1. Be17Ta2 in R-3m: HSE06 DOS near E$_{F}$ (about ±0.4 eV) 0.145 states/eV per atom
2. Pt2Cu in P-1: PBEsol DOS near E$_{F}$ (about ±0.4 eV) 0.876 states/eV per atom
3. GdIrIn in P31m, iridium-site nickel (NiIr) (next to 6 Gd and 3 In), 1-in-9 replacement: r2SCAN DOS near E$_{F}$ (about ±0.4 eV) 0.638 states/eV per atom, spin polarisation near the Fermi level 9.02 %, M$_{tot}$ per cell 65.19 μ_B, highest spin moment of any atom 7.146 μ_B
4. Sr$_{2}$Pd$_{4}$GeAs$_{3}$ in P$\bar{4}$m2, neutral palladium-site vacancy (VPd) (site 3 of 3), periodic cell with 30 atoms: PBEsol DOS near E$_{F}$ (about ±0.4 eV) 0.513 states/eV per atom
5. CoPt$_{8}$ in I4/mmm: PBEsol DOS near E$_{F}$ (about ±0.4 eV) 1.303 states/eV per atom, spin polarisation near the Fermi level -25.65 %, highest spin moment of any atom 2.067 μ_B
6. ScPdSn in P$\bar{6}$2c, palladium-site nickel (NiPd) (10-fold site), 1-in-12 replacement: r2SCAN+rVV10 DOS near E$_{F}$ (about ±0.4 eV) 0.362 states/eV per atom
7. Zr$_{3}$Ta$_{2}$Ge$_{3}$ in P6$_{3}$/mcm, neutral tantalum-site vacancy (VTa), periodic cell with 32 atoms: HSE06 DOS near E$_{F}$ (about ±0.4 eV) 0.407 states/eV per atom
8. Yb$_{7}$Au$_{3}$ in P6$_{3}$mc, ytterbium-site calcium (CaYb) (site 1 of 3), 1-in-28 replacement: N12 DOS near E$_{F}$ (about ±0.4 eV) 0.572 states/eV per atom
9. Rb$_{2}$LiCdF$_{6}$ in Fm$\bar{3}$m, lithium-site potassium (KLi), 1-in-4 replacement: HSE06 DOS near E$_{F}$ (about ±0.4 eV) 0.397 states/eV per atom
10. Ti$_{5}$Sn$_{3}$O in P6$_{3}$/mcm, neutral oxygen self-interstitial (O$_\text{i}$), periodic cell with 36 atoms: PBEsol DOS near E$_{F}$ (about ±0.4 eV) 0.661 states/eV per atom
11. Pd3B in Pnma, Au substituting for Pd (14-fold site), 1 in 24: HSE12 DOS near E$_{F}$ (about ±0.4 eV) 0.256 states/eV per atom
12. FeNi$_{2}$GeO$_{6}$ in R3, neutral iron-site vacancy (VFe), periodic cell with 40 atoms: r2SCAN DOS near E$_{F}$ (about ±0.4 eV) 0.142 states/eV per atom, spin polarisation near the Fermi level 73.24 %, M$_{tot}$ per cell 24 μ_B, highest spin moment of any atom 3.960 μ_B
13. RuNi in P3m1: r2SCAN-L DOS near E$_{F}$ (about ±0.4 eV) 1.371 states/eV per atom
14. Y$_{5}$Bi$_{4}$Te in I4/m, neutral yttrium antisite on the bismuth site (YBi), periodic cell with 30 atoms: r2SCAN DOS near E$_{F}$ (about ±0.4 eV) 0.447 states/eV per atom
15. AgIn$_{2}$ in Fm$\bar{3}$m: BLYP (remark: doubtful) DOS near E$_{F}$ (about ±0.4 eV) 0.342 states/eV per atom
16. LaYPd$_{5}$Ga$_{2}$ in P4/mmm, gallium-site lead (PbGa), 1-in-8 replacement: r2SCAN DOS near E$_{F}$ (about ±0.4 eV) 0.458 states/eV per atom
17. VCr$_{3}$ in P4/mmm: AM05 DOS near E$_{F}$ (about ±0.4 eV) 0.634 states/eV per atom
18. HfZr$_{4}$C$_{5}$ in C2/m, zirconium-site tantalum (TaZr) (site 1 of 2), 1-in-12 replacement: r2SCAN DOS near E$_{F}$ (about ±0.4 eV) 0.143 states/eV per atom
19. Mg$_{2}$RuCoSb$_{2}$ in C2/c, neutral magnesium antisite on the cobalt site (MgCo), periodic cell with 24 atoms: vdW-DF-cx DOS near E$_{F}$ (about ±0.4 eV) 0.564 states/eV per atom, spin polarisation near the Fermi level -0.61 %, M$_{tot}$ per cell 0.459 μ_B, highest spin moment of any atom 0.258 μ_B
20. La$_{2}$ScPt$_{3}$Si$_{4}$ in P$\bar{4}$m2, neutral lanthanum-site vacancy (VLa), periodic cell with 30 atoms: r2SCAN DOS near E$_{F}$ (about ±0.4 eV) 0.462 states/eV per atom
21. TaNbW$_{2}$C$_{3}$ in R3m, neutral tungsten antisite on the niobium site (WNb), periodic cell with 28 atoms: PBEsol DOS near E$_{F}$ (about ±0.4 eV) 0.451 states/eV per atom
22. Mg$_{5}$AuZn$_{2}$ in I4/mcm: r2SCAN DOS near E$_{F}$ (about ±0.4 eV) 0.282 states/eV per atom
23. ZrSe3 in P21/m, Te substituting for Zr, 1 in 8: rVV10 DOS near E$_{F}$ (about ±0.4 eV) 0.154 states/eV per atom
24. TaNb$_{3}$W$_{3}$Mo in R3m, neutral niobium antisite on the tungsten site (NbW) (next to 1 Mo, 4 Nb, 3 Ta and 6 W), periodic cell with 32 atoms: r2SCAN+SOC DOS near E$_{F}$ (about ±0.4 eV) 0.767 states/eV per atom
25. Mo3NiB3 in Cmcm, Cr substituting for Mo (15-fold site), 1 in 18: PBEsol DOS near E$_{F}$ (about ±0.4 eV) 0.409 states/eV per atom
26. CaMg$_{6}$In$_{4}$ in P$\bar{6}$m2, indium-site zinc (ZnIn) (6-fold site), 1-in-12 replacement: r2SCAN DOS near E$_{F}$ (about ±0.4 eV) 0.324 states/eV per atom
27. TaV2Ga in P4/mmm, Sn substituting for Ga, 25% Sn: r2SCAN DOS near E$_{F}$ (about ±0.4 eV) 0.822 states/eV per atom
28. PtPdAuBi in F-43m, neutral Pd vacancy, 32-atom cell: HSE06 (remark: doubtful) DOS near E$_{F}$ (about ±0.4 eV) 0.305 states/eV per atom
29. LaRh$_{3}$Ga$_{2}$ in P6/mmm: WC DOS near E$_{F}$ (about ±0.4 eV) 0.525 states/eV per atom
30. CaPd$_{2}$GeSi in P4/nmm, neutral silicon-site vacancy (VSi), periodic cell with 40 atoms: SG4 DOS near E$_{F}$ (about ±0.4 eV) 0.469 states/eV per atom
31. SnSbTe$_{3}$ in P$\bar{1}$, neutral antimony antisite on the tellurium site (SbTe) (next to 3 Sb and 3 Sn), periodic cell with 30 atoms: rVV10 DOS near E$_{F}$ (about ±0.4 eV) 0.519 states/eV per atom
32. Hf$_{2}$NbWC$_{4}$ in P$\bar{1}$: HISS DOS near E$_{F}$ (about ±0.4 eV) 0.244 states/eV per atom